Calculated properties

Crystal & Space group & Case & lab value & Functional & Remark & Result \\
\hline
PtSi$_{2}$ & Fm-3m, no. 225 & - & - & DFT-r2SCAN & - & volume 16.0 Å³/atom \\
Mo$_{3}$NbS$_{4}$Se$_{4}$ & Pmm2, no. 25 & $\mathrm{Sb_{Se}}$ center (next to 3 Mo), 1 in 8 & - & MACE-MPA-0 (machine-learned potential) & doubtful: it includes the strain energy of another functional's geometry & substitution energy 1.74 eV \\
Sn$_{2}$Rh & I4/mcm, no. 140 & $\mathrm{Sc_{Sn}}$ center, 1 in 16 & - & DFT-r2SCAN & - & density of states within about 0.4 eV of the Fermi level 0.368 states/eV per atom \\
AlGaPd & I4mm, no. 107 & $\mathrm{Sn_{Ga}}$ center, 1 in 9 & - & DFT-PBEsol & - & substitution energy 0.89 eV \\
WO3 & Pbcn & - & WO3 (P21/c): band gap 2.6 eV (bulk) & WC & - & theoretical widest gap near the Fermi level 1.389 eV; theoretical gap between filled and empty levels 1.389 eV \\
MoHfO$_{4}$ & Cmmm, no. 65 & - & - & r2SCAN+rVV10 & - & density of states within about 0.2 eV of the Fermi level 0.236 states/eV per atom; spin polarisation near the Fermi level 100 %; largest spin moment on one atom 1.339 μB \\
AgPdPt$_{2}$Sc$_{4}$ & R-3m, no. 166 & neutral $\mathrm{Sc_{Ag}}$ center, 32-atom cell, from the pure elements & - & BEEF-vdW & doubtful: it includes the strain energy of another functional's geometry & formation energy 1.24 eV \\
Al$_{2}$GaAs$_{2}$Sb & P1, no. 1 & - & - & DFT-r2SCAN & - & lattice constant a 4.129 Å; lattice constant b 7.151 Å; lattice constant c 10.93 Å \\
IrBaO$_{3}$ & C2/c, no. 15 & $\mathrm{Gd_{Ba}}$ center (10-fold site), 1 in 6 & - & DFT-PBEsol & - & substitution energy -1.05 eV \\
NiPd$_{2}$Co$_{2}$Fe$_{5}$ & P4/mmm, no. 123 & $\mathrm{Mn_{Fe}}$ center (next to 4 Co, 4 Fe and 4 Pd), 20% Mn & - & r2SCAN+SOC & - & density of states within about 0.4 eV of the Fermi level 0.598 states/eV per atom; net spin moment of the cell 20.7 μB; largest spin moment on one atom 3.728 μB; largest orbital moment on one atom, in size 0.063 μB \\
beta-SeO$_{2}$ & Pmc2$_{1}$, no. 26 & $\mathrm{Cr_{Se}}$ center (site 2 of 2), 1 in 8 & - & r2SCAN-L & - & net spin moment of the cell 2 μB; largest spin moment on one atom 1.853 μB \\
SnNb$_{2}$Ba$_{3}$O$_{9}$ & P-3m1, no. 164 & - & - & SevenNet-0 (machine-learned potential) & - & transverse speed of sound in a polycrystal 3.264 km/s; elastic Debye temperature 441.4 K \\
Al$_{2}$BaTe$_{4}$ & P4/nbm, no. 125 & - & - & DFT (LDA) & - & theoretical smallest direct gap 1.550 eV \\
NaBeAs & P63/mmc & Pb substituting for Na, 1 in 8 & - & DFT-PBEsol & doubtful & net spin moment of the cell 0.368 μB; largest spin moment on one atom 0.034 μB \\
Y2Pd5Cu5 & Pmmm & Cd substituting for Pd (next to 4 Cu, 5 Pd and 3 Y), 1 in 10 & - & DFT-PBEsol & - & substitution energy 0.77 eV \\
Zn$_{4}$Ag (110) & I4/m, no. 87 & 4.3 Å film & - & SCAN+rVV10 & doubtful & density of states within about 0.2 eV of the Fermi level 0.380 states/eV per atom \\